According to HSEsol, CaThTe2 in R3m has a volume of 30.5 Å³ per atom.
At the PBE level, Mn1 Sb2 Sr1 in Pnma shows a volume of 28.1 Å³ per atom.
According to r²SCAN+rVV10, Cl1 In1 La2 Se4 in Pbam has a formation energy of -1.93 eV per atom.
According to r²SCAN+U, Br6 Cs1 Fe1 Mo1 in C2 has a calculated least direct gap of 2.31 eV.